formula & symmetry & system & theory & remark & result \\
\hline
trigonal SrCaAg2As2 & P-3m1 & - & DFT-PBEsol & - & formation enthalpy -0.8 eV/atom \\
cubic PuO2 & Fm-3m & phosphorus dopant on an oxygen site, P doping level: 12.5% & DFT-HSE06 & - & total magnetic moment per cell 15 μ_B; maximum local spin moment 3.574 μ_B \\
monoclinic Zn3SeTe2 (010) & Cc & thickness t = 6.3 Å & DFT-r2SCAN & - & electron affinity (EA) 3.5 eV \\
rhombohedral Hf2Zr5C7 & R-3m & neutral zirconium-site vacancy (site 3 of 3), 42-site supercell & OFR2 & - & electronic density of states near the Fermi level (within about 0.4 eV) 0.277 states/eV per atom \\
cubic Ni3AuC & Pm-3m & neutral nickel antisite on the carbon site, 35-site supercell & DFT-r2SCAN & - & mean outward relaxation of the nearest neighbours around the defect 0.197 Å; maximum host-atom displacement 0.712 Å \\
Ta4SiSe8 & F-43m & (001) surface, 5.2 Å film & DFT-PBEsol & - & theoretical band-gap energy 0.0 eV \\
monoclinic Cd4S3Te (010) & Cm & thickness t = 10.6 Å & DFT-PBEsol & - & theoretical direct band gap 1.490 eV \\
monoclinic OsSbTe & P21/c & ruthenium dopant on an osmium site, sublattice concentration 1/16 & DFT-HSE06 & - & theoretical max. energy gap near E_F 1.433 eV; theoretical electronic gap between occupied and empty levels 1.433 eV \\
rhombohedral Mg3Pb4S3Se4 & R3m & neutral lead-site vacancy (site 1 of 4), 42-site supercell & DFT-HSE06 & - & theoretical max. energy gap near E_F 1.011 eV; theoretical electronic gap between occupied and empty levels 0.000 eV \\
hexagonal Ag3Cu (11-20) & P-6m2 & thickness t = 8.4 Å & MS-B86bl & - & electronic density of states near the Fermi level (within about 0.2 eV) 0.277 states/eV per atom \\
BaPt2Ga2 & I4/mmm & neutral Ga vacancy, 25-atom cell, from the pure elements & DFT-HSE06 & doubtful: it includes the strain energy of another functional's geometry & ΔE_f 1.6 eV \\
monoclinic Hf3TaNb3C7 & Cm & neutral carbon-site vacancy (site 5 of 7), 42-site supercell & N12 & - & electronic density of states near the Fermi level (within about 0.4 eV) 0.279 states/eV per atom \\
hexagonal Nb3NiSe6 & P6322 & - & HISS & not the ground state & maximum local spin moment 1.498 μ_B \\
Rb2CdPb & Cmcm & In substituting for Pb, 1 in 8 & DFT-r2SCAN & - & total magnetic moment per cell 1 μ_B \\
triclinic Hf5ZrSe8 & P1 & - & PET-MAD-S 1.6 (machine-learned potential) & - & atomic volume 22 A^3/atom \\
Mg2GeO4 & Fd-3m & Lu substituting for Mg, 1 in 8 & AM05 & - & substitution energy 0.0 eV \\